## low-density a-InGaZnO$_4$ (ρ = 5.24 g/cm³), Ga atom (bonded to 4 O; 3.68 Å from the defect) at interstitial H (charge -1; as H on metal; nearest metals Zn at 1.6 Å, Zn at 1.8 Å, Zn at 3.3 Å, Ga at 3.4 Å and Ga at 3.7 Å)
r2SCAN results
remark: not checked against measurements; a learned potential made the glass; usually not the lowest form at this charge; without the cell's charged background, about 0.2 eV higher per unit of positive charge; with the core hole its sign may differ
initial-state ΔBE(Ga 1s) vs. the Ga mean in the defect-free film: 0.05 eV
initial-state contribution to the Ga 1s binding energy shift, referenced to the same atom with no defect present: 0.13 eV